TlInCl2 (Fm-3m) was studied in DD-RSH-CAM with spin-orbit coupling, where its computed DD-RSH-CAM minimum direct gap minus fundamental gap equals 0.03 eV. MgS4 (#5) was studied in DD-RSH-CAM, where its computed DD-RSH-CAM minimum direct gap minus fundamental gap equals 0.47 eV. Within DD-RSH-CAM with spin-orbit coupling, cubic caesium lead fluoride (#221) is found to have a computed DD-RSH-CAM minimum direct gap minus fundamental gap of 0.00 eV. Ra2BaI6 (#164) was studied in DD-RSH-CAM with spin-orbit coupling, where its computed DD-RSH-CAM minimum direct gap minus fundamental gap equals 0.00 eV.